Computed values

According to RPBE at r²SCAN's lattice, a B–Sc defect pair (BMg–ScMg) in rocksalt magnesium monoxide (charge +2, Cs symmetry) has a mean distance from B to 3 O neighbours (for the defect's B) of 1.417 Å.